| Compound | Symmetry | Method | Result |
|---|---|---|---|
| cubic YScGaAl | F-43m | r²SCAN | real part of the relative permittivity at 633 nm -0.39; imaginary permittivity ε″ at 633 nm 28 |
| orthorhombic La5As4Se | Immm | r2SCAN+rVV10 | DOS at EF 0.23 per eV per atom |
| hexagonal Mn4CuGaC2 | P-6m2 | r²SCAN | largest spin magnetic moment in an atom-centered sphere 2.60 μ_B; E(best non-AM order) − E(best AM order) -7.1 meV per magnetic atom |
| RbMnRuAs2 | I-4m2 | r²SCAN | interband part of Im ε(ω) at a photon energy of 3 eV 7.7; interband part of Im ε(ω) at a photon energy of 5 eV 6.1 |
| HoRhGe | Pnma | r²SCAN | mean Bader effective charge QB of Ho 1.59 e; mean Bader effective charge QB of Rh -1.05 e; mean Bader effective charge QB of Ge -0.53 e |
| orthorhombic Rb5Au3O2 | Pbam | r2SCAN+rVV10 | electron effective mass along c 0.50 m_e; b-axis electron effective mass 0.78 m_e; effective electron mass in the a direction 0.92 m_e |
| triclinic C32H26N2O12 | P-1 | r2SCAN+rVV10 | atomic volume 9 A^3/atom |
| tetragonal Hf2FePd | P4/mmm | r²SCAN | real part of the relative permittivity at 633 nm -0.63; imaginary permittivity ε″ at 633 nm 16 |
| LaMg6Si2 | P4/mmm | r²SCAN | interband part of Im ε(ω) at a photon energy of 0.5 eV 61; interband part of Im ε(ω) at a photon energy of 0.75 eV 59; interband part of Im ε(ω) at a photon energy of 1 eV 53; interband part of Im ε(ω) at a photon energy of 1.25 eV 43; interband part of Im ε(ω) at a photon energy of 1.5 eV 34; interband part of Im ε(ω) at a photon energy of 2 eV 29 |
| Mn11Ta4O21 | P-3c1 | HSE | theoretical band gap Eg 3.8 eV |
| monoclinic KPbFe2Br8 | C2/m | r2SCAN+U+rVV10 | potassium electric field gradient (Vzz) -1.41 ×10²¹ V/m²; quadrupole asymmetry parameter for potassium 0.37; magnitude of e²qQ/h at the K site 2.05 MHz; highest pure quadrupole resonance frequency of potassium 1.05 MHz; lead electric field gradient (Vzz) 5.85 ×10²¹ V/m²; quadrupole asymmetry parameter for lead 0.74 |
| orthorhombic Cu2Ag3Au2 | Cmmm | r²SCAN | electron occupation of the 3d subshell per copper atom 9.8; barycentre of the filled part of the Cu 3d band referenced to the Fermi energy -2.54 eV; electron occupation of the 4d subshell per silver atom 9.9; barycentre of the filled part of the Ag 4d band referenced to the Fermi energy -4.78 eV; electron occupation of the 5d subshell per gold atom 9.8; barycentre of the filled part of the Au 5d band referenced to the Fermi energy -4.68 eV |
| monoclinic SrTeBr6 | C2/m | r2SCAN+rVV10 | mean Bader effective charge QB of Sr 1.60 e; mean Bader effective charge QB of Te 1.47 e; mean Bader effective charge QB of Br -0.51 e |
| tetragonal Cr2Pt8P | P4/mmm | r²SCAN | theoretical band gap Eg 0.0 eV |
| CsIClF | R3m | r2SCAN+rVV10 | electron occupation of the 5p subshell per cesium atom 6.0; occupied Cs 5p band centre relative to the VBM -7.05 eV; electron occupation of the 5p subshell per iodine atom 4.5; occupied I 5p band centre relative to the VBM -1.62 eV; electron occupation of the 3p subshell per chlorine atom 5.5; occupied Cl 3p band centre relative to the VBM -2.30 eV |
| tetragonal Ba2PtAg3Sn4 | P-4m2 | r²SCAN | mean Bader effective charge QB of Ba 1.30 e; mean Bader effective charge QB of Pt -1.12 e; mean Bader effective charge QB of Ag -0.50 e; mean Bader effective charge QB of Sn 0.00 e |